Relaxed structures from a DFT study of SiMe3Cl adsorbed on bare amorphous HfO2

They can include metastable forms and reference structures, such as a clean host or a free molecule. Learned potentials proposed many of the starting structures, and made any amorphous part.

A slab (C3ClH15Hf28O59Si), relaxed in r2SCAN+rVV10 with the first 49 atoms held:
107
Lattice="11.0452 0 0 -0.3012 10.8186 0 0 0 32" pbc="T T F"
H 3.936 6.808 5
O 4.146 7.473 5.655
H 0.503 1.544 6.021
H 2.618 3.776 6.006
O 1.034 0.885 6.479
O 1.971 3.436 6.627
H 6.892 8.544 6.691
O 1.544 9.102 6.869
O 9.528 8.735 7.066
Hf 3.057 7.979 7.209
H 4.377 10.627 7.22
O 2.018 6.307 7.3
O 4.565 9.685 7.311
O 6.901 8.257 7.61
Hf -0.088 9.996 7.559
O 10.165 4.413 7.75
Hf 2.333 1.742 7.914
O 4.261 1.958 7.916
Hf 1.026 4.792 7.981
H 6.879 6.044 7.958
O 9.872 0.572 8.287
O 6.962 5.309 8.578
O 7.571 2.533 8.751
Hf 8.725 8.243 8.782
O 1.72 0.124 8.932
Hf 5.617 9.168 9.042
O 1.548 3.061 9.13
Hf 8.717 4.309 9.109
O 3.958 7.954 9.117
Hf 5.618 2.347 9.356
O 9.403 6.454 9.389
O 10.53 9.066 9.431
O 5.564 0.263 9.567
Hf 8.797 1.012 9.78
O 7.66 9.826 9.836
O 0.983 5.385 9.872
O 5.046 4.194 9.951
O 6.887 7.56 9.973
O 9.74 2.813 10.215
Hf 6.206 5.764 10.69
O 1.466 8.172 10.661
Hf 0.733 10.249 10.7
Hf -0.152 6.857 10.828
Hf 0.517 3.438 10.92
O 7.726 4.499 10.956
O 4.279 2.079 11.061
O 6.846 1.814 11.203
Hf 3.387 7.977 11.179
O 5.192 9.052 11.168
O 9.947 0.184 11.292
O 4.152 6.131 11.33
O 0.992 1.498 11.38
O 2.826 10.185 11.493
Hf 5.103 0.281 11.63
O 10.302 5.054 11.604
Hf 3.99 3.959 11.735
Hf 7.377 8.726 11.749
O 9.421 8.082 11.844
O 2.015 4.144 12.163
O 6.754 6.897 12.413
Hf 7.426 3.098 12.64
O 5.741 4.433 12.632
O 6.663 10.444 12.577
O 0.477 9.929 12.767
O 0.496 6.819 12.928
Hf 10.749 1.041 13.031
O -0.071 3.133 13.186
O 3.052 8.132 13.277
O 8.751 1.661 13.409
O 4.445 0.27 13.511
O 3.785 2.905 13.552
Hf 10.343 5.129 13.59
O 8.364 4.704 13.7
Hf 10.238 8.575 13.791
O 7.917 8.668 13.941
Hf 2.318 10.173 13.91
Hf 1.916 3.322 14.033
O 1.535 1.277 14.126
O 6.288 2.489 14.198
Hf 7.541 6.526 14.2
Hf 7.633 10.781 14.27
O 3.368 5.259 14.383
Hf 2.007 6.81 14.361
O 9.669 10.448 14.454
O 9.551 6.779 14.64
Hf 5.063 4.176 14.767
O 0.881 4.964 14.847
O 0.966 8.523 14.898
Hf 4.908 1.091 15.303
O 6.226 5.731 15.348
O 6.621 0.151 15.688
O 3.089 10.654 15.679
O 4.478 2.877 16.132
H 10.61 6.751 16.847
Cl 2.959 7.129 16.833
H 0.228 9.699 17.132
H 1.883 10.113 17.527
C -0.028 6.633 17.853
C 1.004 9.573 17.887
H 0.27 5.591 17.983
Si 1.383 7.79 18.168
H 10.214 6.849 18.565
H 0.667 10.017 18.828
C 2.19 7.486 19.813
H 2.501 6.447 19.923
H 3.068 8.122 19.941
H 1.487 7.718 20.617

A slab (C3ClH15Hf28O59Si), relaxed in r2SCAN+rVV10 with the first 49 atoms held:
107
Lattice="11.0452 0 0 -0.3012 10.8186 0 0 0 32" pbc="T T F"
H 3.936 6.808 5
O 4.146 7.473 5.655
H 0.503 1.544 6.021
H 2.618 3.776 6.006
O 1.034 0.885 6.479
O 1.971 3.436 6.627
H 6.892 8.544 6.691
O 1.544 9.102 6.869
O 9.528 8.735 7.066
Hf 3.057 7.979 7.209
H 4.377 10.627 7.22
O 2.018 6.307 7.3
O 4.565 9.685 7.311
O 6.901 8.257 7.61
Hf -0.088 9.996 7.559
O 10.165 4.413 7.75
Hf 2.333 1.742 7.914
O 4.261 1.958 7.916
Hf 1.026 4.792 7.981
H 6.879 6.044 7.958
O 9.872 0.572 8.287
O 6.962 5.309 8.578
O 7.571 2.533 8.751
Hf 8.725 8.243 8.782
O 1.72 0.124 8.932
Hf 5.617 9.168 9.042
O 1.548 3.061 9.13
Hf 8.717 4.309 9.109
O 3.958 7.954 9.117
Hf 5.618 2.347 9.356
O 9.403 6.454 9.389
O 10.53 9.066 9.431
O 5.564 0.263 9.567
Hf 8.797 1.012 9.78
O 7.66 9.826 9.836
O 0.983 5.385 9.872
O 5.046 4.194 9.951
O 6.887 7.56 9.973
O 9.74 2.813 10.215
Hf 6.206 5.764 10.69
O 1.466 8.172 10.661
Hf 0.733 10.249 10.7
Hf -0.152 6.857 10.828
Hf 0.517 3.438 10.92
O 7.726 4.499 10.956
O 4.279 2.079 11.061
O 6.846 1.814 11.203
Hf 3.387 7.977 11.179
O 5.192 9.052 11.168
O 9.947 0.184 11.292
O 4.152 6.131 11.33
O 0.992 1.498 11.38
O 2.826 10.185 11.494
Hf 5.104 0.282 11.63
O 10.301 5.054 11.604
Hf 3.99 3.959 11.735
Hf 7.377 8.726 11.749
O 9.42 8.083 11.844
O 2.015 4.145 12.163
O 6.754 6.897 12.413
Hf 7.425 3.098 12.64
O 5.741 4.433 12.633
O 6.663 10.445 12.577
O 0.477 9.929 12.767
O 0.495 6.819 12.928
Hf 10.749 1.042 13.031
O -0.071 3.134 13.185
O 3.051 8.132 13.277
O 8.751 1.662 13.409
O 4.445 0.272 13.51
O 3.785 2.907 13.551
Hf 10.343 5.13 13.589
O 8.364 4.704 13.699
Hf 10.238 8.575 13.791
O 7.917 8.668 13.941
Hf 2.318 10.173 13.907
Hf 1.915 3.323 14.033
O 1.536 1.278 14.126
O 6.288 2.488 14.198
Hf 7.54 6.526 14.2
Hf 7.634 10.781 14.27
O 3.368 5.261 14.389
Hf 2.006 6.811 14.364
O 9.67 10.448 14.453
O 9.55 6.78 14.64
Hf 5.062 4.176 14.767
O 0.88 4.964 14.848
O 0.964 8.524 14.897
Hf 4.91 1.09 15.303
O 6.227 5.73 15.348
O 6.622 0.151 15.689
O 3.09 10.652 15.677
O 4.478 2.875 16.132
Cl 2.941 7.136 16.84
H 10.594 6.754 16.854
H 0.183 9.712 17.119
H 1.848 10.132 17.471
C -0.046 6.653 17.863
C 0.976 9.598 17.858
H 0.255 5.614 18.009
Si 1.361 7.819 18.162
H 10.194 6.877 18.57
H 0.66 10.057 18.798
C 2.168 7.547 19.812
H 2.477 6.51 19.945
H 3.045 8.185 19.929
H 1.463 7.797 20.61

A slab (C3ClH15Hf28O59Si), relaxed in r2SCAN+rVV10 with the first 49 atoms held:
107
Lattice="11.0452 0 0 -0.3012 10.8186 0 0 0 32" pbc="T T F"
H 3.936 6.808 5
O 4.146 7.473 5.655
H 0.503 1.544 6.021
H 2.618 3.776 6.006
O 1.034 0.885 6.479
O 1.971 3.436 6.627
H 6.892 8.544 6.691
O 1.544 9.102 6.869
O 9.528 8.735 7.066
Hf 3.057 7.979 7.209
H 4.377 10.627 7.22
O 2.018 6.307 7.3
O 4.565 9.685 7.311
O 6.901 8.257 7.61
Hf -0.088 9.996 7.559
O 10.165 4.413 7.75
Hf 2.333 1.742 7.914
O 4.261 1.958 7.916
Hf 1.026 4.792 7.981
H 6.879 6.044 7.958
O 9.872 0.572 8.287
O 6.962 5.309 8.578
O 7.571 2.533 8.751
Hf 8.725 8.243 8.782
O 1.72 0.124 8.932
Hf 5.617 9.168 9.042
O 1.548 3.061 9.13
Hf 8.717 4.309 9.109
O 3.958 7.954 9.117
Hf 5.618 2.347 9.356
O 9.403 6.454 9.389
O 10.53 9.066 9.431
O 5.564 0.263 9.567
Hf 8.797 1.012 9.78
O 7.66 9.826 9.836
O 0.983 5.385 9.872
O 5.046 4.194 9.951
O 6.887 7.56 9.973
O 9.74 2.813 10.215
Hf 6.206 5.764 10.69
O 1.466 8.172 10.661
Hf 0.733 10.249 10.7
Hf -0.152 6.857 10.828
Hf 0.517 3.438 10.92
O 7.726 4.499 10.956
O 4.279 2.079 11.061
O 6.846 1.814 11.203
Hf 3.387 7.977 11.179
O 5.192 9.052 11.168
O 9.941 0.182 11.29
O 4.154 6.132 11.324
O 0.99 1.494 11.375
O 2.823 10.182 11.499
Hf 5.109 0.281 11.628
O 10.303 5.059 11.604
Hf 3.992 3.96 11.735
Hf 7.383 8.725 11.75
O 9.426 8.081 11.858
O 2.018 4.135 12.159
O 6.761 6.896 12.414
Hf 7.426 3.102 12.64
O 5.742 4.439 12.629
O 6.667 10.442 12.577
O 0.471 9.928 12.762
O 0.509 6.816 12.938
Hf 10.738 1.037 13.024
O -0.079 3.126 13.167
O 3.06 8.128 13.287
O 8.743 1.659 13.411
O 4.45 0.272 13.502
O 3.787 2.909 13.561
Hf 10.346 5.125 13.588
O 8.368 4.703 13.697
Hf 10.251 8.58 13.809
Hf 2.315 10.165 13.896
Hf 1.907 3.3 14.023
O 7.913 8.667 13.953
O 1.525 1.272 14.117
O 6.286 2.506 14.197
Hf 7.556 6.53 14.2
Hf 7.628 10.78 14.275
O 3.391 5.301 14.37
Hf 1.994 6.807 14.376
O 9.665 10.45 14.45
O 9.564 6.778 14.636
Hf 5.061 4.199 14.764
O 0.887 4.934 14.826
O 1.003 8.556 14.891
Hf 4.898 1.124 15.283
O 6.251 5.729 15.36
O 6.605 0.173 15.683
O 3.089 10.671 15.664
O 4.474 2.904 16.131
H 4.604 8.694 16.119
H 5.469 7.351 16.906
Cl 2.243 6.531 17.065
C 4.91 8.274 17.079
H 5.572 9.011 17.542
H 2.043 9.86 17.566
Si 3.45 7.951 18.157
C 2.342 9.385 18.502
H 1.46 9.074 19.063
H 2.881 10.131 19.095
H 4.448 6.078 19.419
C 3.897 6.984 19.677
H 3.013 6.698 20.249
H 4.534 7.593 20.325

A slab (C3ClH15Hf28O59Si), relaxed in r2SCAN+rVV10 with the first 49 atoms held:
107
Lattice="11.0452 0 0 -0.3012 10.8186 0 0 0 32" pbc="T T F"
H 3.936 6.808 5
O 4.146 7.473 5.655
H 0.503 1.544 6.021
H 2.618 3.776 6.006
O 1.034 0.885 6.479
O 1.971 3.436 6.627
H 6.892 8.544 6.691
O 1.544 9.102 6.869
O 9.528 8.735 7.066
Hf 3.057 7.979 7.209
H 4.377 10.627 7.22
O 2.018 6.307 7.3
O 4.565 9.685 7.311
O 6.901 8.257 7.61
Hf -0.088 9.996 7.559
O 10.165 4.413 7.75
Hf 2.333 1.742 7.914
O 4.261 1.958 7.916
Hf 1.026 4.792 7.981
H 6.879 6.044 7.958
O 9.872 0.572 8.287
O 6.962 5.309 8.578
O 7.571 2.533 8.751
Hf 8.725 8.243 8.782
O 1.72 0.124 8.932
Hf 5.617 9.168 9.042
O 1.548 3.061 9.13
Hf 8.717 4.309 9.109
O 3.958 7.954 9.117
Hf 5.618 2.347 9.356
O 9.403 6.454 9.389
O 10.53 9.066 9.431
O 5.564 0.263 9.567
Hf 8.797 1.012 9.78
O 7.66 9.826 9.836
O 0.983 5.385 9.872
O 5.046 4.194 9.951
O 6.887 7.56 9.973
O 9.74 2.813 10.215
Hf 6.206 5.764 10.69
O 1.466 8.172 10.661
Hf 0.733 10.249 10.7
Hf -0.152 6.857 10.828
Hf 0.517 3.438 10.92
O 7.726 4.499 10.956
O 4.279 2.079 11.061
O 6.846 1.814 11.203
Hf 3.387 7.977 11.179
O 5.192 9.052 11.168
O 9.97 0.169 11.274
O 4.139 6.125 11.342
O 0.998 1.498 11.37
O 2.833 10.192 11.499
Hf 5.118 0.281 11.631
O 10.293 5.051 11.597
Hf 3.984 3.95 11.74
Hf 7.379 8.726 11.753
O 9.421 8.083 11.852
O 2.014 4.165 12.197
O 6.747 6.901 12.415
Hf 7.415 3.093 12.642
O 5.722 4.436 12.649
O 6.663 10.438 12.588
O 0.492 9.903 12.778
O 0.488 6.82 12.893
Hf 10.749 1.034 13.015
O -0.071 3.125 13.169
O 8.752 1.648 13.339
O 3.06 8.143 13.263
O 4.451 0.309 13.509
O 3.763 2.965 13.609
Hf 10.309 5.104 13.582
O 8.335 4.7 13.695
Hf 10.237 8.565 13.799
O 7.93 8.675 13.943
Hf 2.348 10.199 13.893
O 1.542 1.263 14.083
Hf 1.881 3.316 14.079
O 6.286 2.453 14.177
Hf 7.539 6.534 14.204
Hf 1.968 6.806 14.284
Hf 7.652 10.799 14.274
O 9.683 10.444 14.439
O 3.364 5.317 14.616
O 9.549 6.769 14.617
Hf 5.064 4.194 14.811
O 0.855 4.998 14.811
O 0.995 8.44 14.944
Hf 4.954 1.093 15.322
O 6.245 5.74 15.367
O 6.636 0.113 15.695
O 3.08 10.695 15.669
H 1.94 1.969 16.242
Cl 9.588 2.577 16.245
O 4.627 2.869 16.193
H 1.504 3.7 16.682
H -0.014 10.556 16.821
C 1.606 2.664 17.024
Si -0.016 2.021 17.679
C 11.026 0.173 17.774
H 2.407 2.659 17.765
H 9.737 10.608 18.035
H 0.389 10.655 18.535
H 10.504 3.934 19.147
C 10.531 2.849 19.262
H 9.541 2.518 19.581
H 0.197 2.609 20.055

A slab (C3ClH15Hf28O59Si), relaxed in r2SCAN+rVV10 with the first 49 atoms held:
107
Lattice="11.0452 0 0 -0.3012 10.8186 0 0 0 32" pbc="T T F"
H 3.936 6.808 5
O 4.146 7.473 5.655
H 0.503 1.544 6.021
H 2.618 3.776 6.006
O 1.034 0.885 6.479
O 1.971 3.436 6.627
H 6.892 8.544 6.691
O 1.544 9.102 6.869
O 9.528 8.735 7.066
Hf 3.057 7.979 7.209
H 4.377 10.627 7.22
O 2.018 6.307 7.3
O 4.565 9.685 7.311
O 6.901 8.257 7.61
Hf -0.088 9.996 7.559
O 10.165 4.413 7.75
Hf 2.333 1.742 7.914
O 4.261 1.958 7.916
Hf 1.026 4.792 7.981
H 6.879 6.044 7.958
O 9.872 0.572 8.287
O 6.962 5.309 8.578
O 7.571 2.533 8.751
Hf 8.725 8.243 8.782
O 1.72 0.124 8.932
Hf 5.617 9.168 9.042
O 1.548 3.061 9.13
Hf 8.717 4.309 9.109
O 3.958 7.954 9.117
Hf 5.618 2.347 9.356
O 9.403 6.454 9.389
O 10.53 9.066 9.431
O 5.564 0.263 9.567
Hf 8.797 1.012 9.78
O 7.66 9.826 9.836
O 0.983 5.385 9.872
O 5.046 4.194 9.951
O 6.887 7.56 9.973
O 9.74 2.813 10.215
Hf 6.206 5.764 10.69
O 1.466 8.172 10.661
Hf 0.733 10.249 10.7
Hf -0.152 6.857 10.828
Hf 0.517 3.438 10.92
O 7.726 4.499 10.956
O 4.279 2.079 11.061
O 6.846 1.814 11.203
Hf 3.387 7.977 11.179
O 5.192 9.052 11.168
O 9.911 0.151 11.294
O 0.946 1.479 11.348
O 4.126 6.11 11.344
O 2.829 10.204 11.49
Hf 5.126 0.273 11.615
O 10.308 5.038 11.594
Hf 7.389 8.719 11.744
Hf 3.965 3.936 11.762
O 9.41 8.061 11.857
O 2.025 4.078 12.205
O 6.757 6.898 12.415
O 6.661 10.426 12.587
Hf 7.431 3.093 12.658
O 5.71 4.465 12.68
O 0.471 9.87 12.742
O 0.509 6.843 12.871
Hf 10.715 1.007 13.001
O 10.936 3.093 13.245
O 3.078 8.179 13.23
O 8.722 1.634 13.403
O 4.448 0.366 13.476
Hf 10.381 5.116 13.567
O 8.386 4.702 13.676
O 3.748 3.018 13.826
Hf 10.273 8.569 13.8
O 7.94 8.664 13.949
Hf 2.348 10.174 13.872
O 1.526 1.151 13.995
O 6.282 2.523 14.182
Hf 1.808 3.155 14.232
Hf 7.622 6.548 14.184
Hf 2.019 6.825 14.289
Hf 7.633 10.762 14.273
O 9.676 10.438 14.443
O 9.609 6.767 14.623
O 0.973 5.042 14.72
O 3.598 5.623 14.668
Hf 5.124 4.37 14.763
O 1.045 8.485 14.913
Hf 4.907 1.156 15.257
O 6.384 5.77 15.418
O 6.56 0.163 15.641
O 3.131 10.703 15.631
O 4.933 3.025 16.356
Cl 1.776 2.805 16.616
H 7.619 2.506 17.74
H 7.412 4.262 17.704
Si 5.242 3.126 18.01
C 7.081 3.343 18.194
H 4.638 5.504 18.172
H 5.258 0.656 18.292
H 3.626 1.311 18.51
H 3.244 4.475 18.536
C 4.684 1.493 18.708
C 4.319 4.588 18.68
H 7.378 3.399 19.243
H 4.515 4.722 19.746
H 4.837 1.462 19.79
